Q: What does r2SCAN meta-GGA give for tetragonal La5Ru2Au (space group I4/mcm, No. 140)?
A: The E_form is -0.45 eV/atom.

Q: What does r2SCAN meta-GGA give for cubic ScFe4Ga (space group F-43m, No. 216)?
A: The E_form is -0.09 eV/atom.